Calculations on dissolved Li in Ta2N [P-31m] (chemical-potential range limited by precipitation of the pure elements or by vacancies forming spontaneously, without other compounds as competing phases) with optB86b-vdW on r²SCAN geometries (remark: not checked against measurements) yield a Q_int (equilibrium, Ta-rich, from the most stable site) of 4.62 eV and a Q_int (equilibrium, N-rich, from the most stable site) of 6.16 eV.

With r2SCAN, we obtain for dissolved Cu in ZrC [Fm-3m] (chemical-potential range limited by precipitation of the pure elements or by vacancies forming spontaneously, without other compounds as competing phases) (remark: not checked against measurements) a Q_int (equilibrium, Zr-rich, from the most stable site) of 4.17 eV and a Q_int (equilibrium, C-rich, from the most stable site) of 3.03 eV.

Calculations on dissolved Co in Nb4N3 [I4/mmm] (chemical-potential range limited by precipitation of the pure elements or by vacancies forming spontaneously, without other compounds as competing phases) with r2SCAN (remark: not checked against measurements) yield a Q_int (equilibrium, Nb-rich, from the most stable site) of 4.15 eV and a Q_int (equilibrium, N-rich, from the most stable site) of 5.78 eV.

With optB86b-vdW on r²SCAN geometries, we obtain for dissolved Ru in W2C [P-31m] (chemical-potential range limited by precipitation of the pure elements or by vacancies forming spontaneously, without other compounds as competing phases) (remark: not checked against measurements) a Q_int (equilibrium, W-rich, from the most stable site) of 4.99 eV and a Q_int (equilibrium, C-rich, from the most stable site) of 5.07 eV.

Calculations on dissolved Mg in WSi2 [I4/mmm] (chemical-potential range limited by precipitation of the pure elements or by vacancies forming spontaneously, without other compounds as competing phases) with optB86b-vdW on r²SCAN geometries (remark: not checked against measurements; may not be converged with the cell's size; this route is in doubt) yield a Q_int (equilibrium, W-rich, from the most stable site) of 8.17 eV and a Q_int (equilibrium, Si-rich, from the most stable site) of 7.71 eV.

Calculations on dissolved Pt in NiSi [Pnma] (chemical-potential range limited by precipitation of the pure elements or by vacancies forming spontaneously, without other compounds as competing phases) with PBEsol on r²SCAN geometries (remark: not checked against measurements) yield a Q_int (equilibrium, Ni-rich, from the most stable site) of 3.51 eV and a Q_int (equilibrium, Si-rich, from the most stable site) of 4.69 eV.

With PBEsol on r²SCAN geometries, we obtain for dissolved Ni in ZrN [Fm-3m] (chemical-potential range limited by precipitation of the pure elements or by vacancies forming spontaneously, without other compounds as competing phases) (remark: not checked against measurements) a Q_int (equilibrium, Zr-rich, from the most stable site) of 4.81 eV and a Q_int (equilibrium, N-rich, from the most stable site) of 5.63 eV.

Calculations on dissolved Pd in TiSi2 [Fddd] (rich limits set by the pure elements or spontaneous vacancies, ignoring other compounds) with RPBE on r²SCAN geometries (remark: not checked against measurements) yield a Q_int (equilibrium, Ti-rich, from the most stable site) of 2.61 eV and a Q_int (equilibrium, Si-rich, from the most stable site) of 2.92 eV.

With PBEsol on r²SCAN geometries, we obtain for dissolved Ag in WN [Pm-3m] (chemical-potential range limited by precipitation of the pure elements or by vacancies forming spontaneously, without other compounds as competing phases) (remark: not checked against measurements) a Q_int (equilibrium, W-rich, from the most stable site) of 4.49 eV and a Q_int (equilibrium, N-rich, from the most stable site) of 5.16 eV.

Calculations on dissolved Ag in Ta4N5 [I4/m] (chemical-potential range limited by precipitation of the pure elements or by vacancies forming spontaneously, without other compounds as competing phases) with PBEsol on r²SCAN geometries (remark: not checked against measurements; this route is in doubt) yield a Q_int (equilibrium, Ta-rich, from the most stable site) of 6.19 eV and a Q_int (equilibrium, N-rich, from the most stable site) of 6.07 eV.

With optB86b-vdW on r²SCAN geometries, we obtain for dissolved Co in MoC [P-6m2] (rich limits set by the pure elements or spontaneous vacancies, ignoring other compounds) (remark: not checked against measurements) a Q_int (equilibrium, Mo-rich, from the most stable site) of 4.72 eV and a Q_int (equilibrium, C-rich, from the most stable site) of 5.17 eV.

Calculations on dissolved Ag in HfN [Fm-3m] (rich limits set by the pure elements or spontaneous vacancies, ignoring other compounds) with optB86b-vdW on r²SCAN geometries (remark: not checked against measurements) yield a Q_int (equilibrium, Hf-rich, from the most stable site) of 8.34 eV and a Q_int (equilibrium, N-rich, from the most stable site) of 10.00 eV.

Calculations on dissolved Si in Mo2N [I41/amd] (chemical-potential range limited by precipitation of the pure elements or by vacancies forming spontaneously, without other compounds as competing phases) with PBEsol on r²SCAN geometries (remark: not checked against measurements; the host's order may not be its lowest; the perfect host can distort, which makes this less sure; a lower, rearranged form of the interstitial may be missing; a lower, disordered structure isn't counted; this route is in doubt) yield a Q_int (equilibrium, Mo-rich, from the most stable site) of 4.94 eV and a Q_int (equilibrium, N-rich, from the most stable site) of 5.24 eV.

With optB86b-vdW on r²SCAN geometries, we obtain for dissolved Al in Ta4N3 [I4/mmm] (ordered alloy, μ at each rich limit fixed by the pure element or where vacancies form spontaneously, secondary phases not included) (remark: not checked against measurements) a Q_int (equilibrium, Ta-rich, from the most stable site) of 8.13 eV and a Q_int (equilibrium, N-rich, from the most stable site) of 8.92 eV.

Calculations on dissolved Au in TaC [Fm-3m] (chemical-potential range limited by precipitation of the pure elements or by vacancies forming spontaneously, without other compounds as competing phases) with optB86b-vdW on r²SCAN geometries (remark: not checked against measurements) yield a Q_int (equilibrium, Ta-rich, from the most stable site) of 8.85 eV and a Q_int (equilibrium, C-rich, from the most stable site) of 8.25 eV.

Calculations on dissolved W in V2N [P-31m] (chemical-potential range limited by precipitation of the pure elements or by vacancies forming spontaneously, without other compounds as competing phases) with PBEsol on r²SCAN geometries (remark: not checked against measurements; this route is in doubt) yield a Q_int (equilibrium, V-rich, from the most stable site) of 7.06 eV and a Q_int (equilibrium, N-rich, from the most stable site) of 8.74 eV.

Calculations on dissolved Ru in Ta2C [P-3m1] (chemical-potential range limited by precipitation of the pure elements or by vacancies forming spontaneously, without other compounds as competing phases) with RPBE on r²SCAN geometries (remark: not checked against measurements; a lower, disordered structure isn't counted; this route is in doubt) yield a Q_int (equilibrium, Ta-rich, from the most stable site) of 6.94 eV and a Q_int (equilibrium, C-rich, from the most stable site) of 7.93 eV.

Calculations on dissolved Ni in WC [P-6m2] (chemical-potential range limited by precipitation of the pure elements or by vacancies forming spontaneously, without other compounds as competing phases) with RPBE on r²SCAN geometries (remark: not checked against measurements) yield a Q_int (equilibrium, W-rich, from the most stable site) of 5.84 eV and a Q_int (equilibrium, C-rich, from the most stable site) of 6.24 eV.

With RPBE on r²SCAN geometries, we obtain for dissolved Au in TiN [Fm-3m] (chemical-potential range limited by precipitation of the pure elements or by vacancies forming spontaneously, without other compounds as competing phases) (remark: not checked against measurements) a Q_int (equilibrium, Ti-rich, from the most stable site) of 7.70 eV and a Q_int (equilibrium, N-rich, from the most stable site) of 7.77 eV.

With r2SCAN, we obtain for dissolved Ni in Ta [Im-3m] (remark: this method missed its lab check) an equilibrium activation energy for diffusion by the interstitial mechanism, relative to its most stable site of 2.38 eV.

With PBEsol on r²SCAN geometries, we obtain for dissolved Cu in CoSi2 [Fm-3m] (chemical-potential range limited by precipitation of the pure elements or by vacancies forming spontaneously, without other compounds as competing phases) (remark: not checked against measurements; a lower, disordered structure isn't counted; this route is in doubt) a Q_int (equilibrium, Co-rich, from the most stable site) of 2.95 eV and a Q_int (equilibrium, Si-rich, from the most stable site) of 3.86 eV.